r2SCAN molecular dynamics run on Si(100)-(2×1):Cl surface (one Cl per dimer atom) after substitution of F for Cl at 5.1 sites/nm², recoil ejection of SiF from the surface, single 8.482 eV recoil event, entire SiF fragment knocked perpendicularly away from the surface, initially held by 3 Si–Si bonds with its Si atom 1.93 Å lower than the highest atom, lateral cell area 1.18 nm², 0 K finished: kinetic energy of the SiF along the normal (at 9 fs) = 7.47 eV, kinetic energy of the SiF along the normal (at 18.85 fs) = 5.33 eV, kinetic energy of the SiF along the normal (at 30.7 fs) = 3.38 eV, kinetic energy of the SiF along the normal (at 45.44 fs) = 2.54 eV, kinetic energy of the SiF along the normal (at 61.2 fs) = 2.05 eV, kinetic energy of the SiF along the normal (at 80.99 fs) = 1.50 eV